the reaction Mo((CH3)3CN)2Cl2* → Mo((CH3)3CN)2Cl* + Cl* on Mo(110) precovered with 14.3 Zn per nm², 1.75 nm² cell by rev-vdW-DF2 (remark: this method missed its lab check on clean surfaces' barriers) => E_TS − E(gas-phase reactant) -1.38 eV
dissociation of adsorbed N2H4 into adsorbed NH2NH and H on CH2CHCH2-precovered Ru(0001) (2.9 CH2CHCH2 per nm²), 1.02 nm² surface supercell by optB88-vdW//rev-vdW-DF2 (remark: the same calculation in rev-vdW-DF2 missed its lab check on clean surfaces' barriers; any barrier to entering the layer is left out) => E_TS − E(gas-phase reactant) -0.33 eV